First-principles data

We ran MACE-MPA-0 (machine-learned potential) on KRb3Pd2H4 (space group Amm2) (-2.4% strain applied along the [010] axis) and found that its volume is 23.0 Å³/atom.

When L11 PtCu (biaxially strained by +3% in the (11-20) plane) is calculated with MEAM (force field), the lowest optical phonon at the zone centre (negative if imaginary) is 83.25 cm⁻¹.

When Pd2CuSn (space group I4/mmm) (biaxially strained by -1.5% in the (010) plane) is calculated with TM, the volume is 15.0 Å³/atom.

When BaCaIr2Ge6 (space group Amm2) (P = 6 GPa) is calculated with HSEsol+SOC, the volume is 18.8 Å³/atom.

We ran HSE06 on Sc3Bi2Se (space group Immm) and found that its formation energy is -1.13 eV/atom.

When Si4Se7S (space group P3m1) is calculated with HSE06+D3, the calculated band gap is 1.15 eV.

We ran PBEsol on NaInBr4 (space group I-4) and found that its calculated band gap is 3.03 eV.

We ran PBEsol on Al6As5Sb (space group P3m1) (remark: doubtful) and found that its mean electronic relative permittivity is 9.987, its mean lattice thermal conductivity at 300 K is 29.63 W/(m K), its lattice thermal conductivity across the c axis at 300 K is 35.14 W/(m K), its lattice thermal conductivity along the c axis at 300 K is 18.61 W/(m K), its mean lattice thermal conductivity at 300 K with a single isotope of each element is 29.81 W/(m K) and its long-wavelength refractive index (mean over directions) is 3.160.

When MnOsAl (space group P4/nmm) (-2% strain applied along the [100] axis) is calculated with HSE06, the calculated band gap is 0.00 eV.

When ScZrAl (space group I4mm) is calculated with PBEsol (remark: without LO-TO splitting), the highest zone-center phonon frequency is 287 cm-1.

When Ca2LaRuO6 (space group P-1) is calculated with r2SCAN (remark: not the ground state), the hole mass (harmonic mean over directions) is 3.096 m_e and the largest spin moment on one atom is 1.820 μB.

We ran r2SCAN on Sc2O2Te (space group P-3m1) and found that its formation energy is -2.97 eV/atom.

We ran r2SCAN on Ta2ZnAl (space group Amm2) (biaxially strained by +3% in the (001) plane) and found that its volume is 16.8 Å³/atom.

We ran PBEsol on Ti6C5 (space group C2/m) and found that its bulk modulus is 219 GPa.

When CuSn (space group P2/m) is calculated with PBEsol, the formation energy is 0.12 eV/atom.

We ran HSE06 on Li2BaO2 (space group P-3m1) and found that its density is 4.434 g/cm³, its mean distance to the nearest neighbour is 2.033 Å, its lattice constant a is 3.669 Å, its lattice constant c is 5.885 Å and its mean distance from the Li site to its 4 nearest neighbours is 2.149 Å.

We ran mBEEF on BeCd2Te3 (space group P3m1) (-2.4% biaxial strain in the (0001) plane) and found that its volume is 29.8 Å³/atom.

When InAl3N2Sb2 (space group R3m) is calculated with PBEsol, the volume is 19.6 Å³/atom.

We ran SevenNet-l3i5 (machine-learned potential) on MoTi5C4Si2 (space group P3m1) and found that its elastic constant C44 is 113.2 GPa, its Poisson's ratio (Hill average) is 0.287, its longitudinal speed of sound in a polycrystal is 8.209 km/s, its transverse speed of sound in a polycrystal is 4.489 km/s and its elastic Debye temperature is 649.7 K.

We ran LDA on Ti3In (space group I4/mmm) (remark: doubtful: it includes the strain energy of another functional's geometry) and found that its formation energy is -0.16 eV/atom.

We ran Stillinger-Weber (force field) on HgZnSeTe (space group Cc) and found that its bulk modulus is 56 GPa.

We ran PBEsol on Co4SiGe (space group Imma) (in the Pd4SiGe lattice) (remark: without LO-TO splitting) and found that its highest zone-center phonon frequency is 270 cm-1.

We ran PBEsol on NaCaP (space group P4/nmm) and found that its long-wavelength refractive index (mean over directions) is 2.894.

We ran HSE12s on Ga5PAs3Sb (space group R3m) and found that its volume is 23.5 Å³/atom.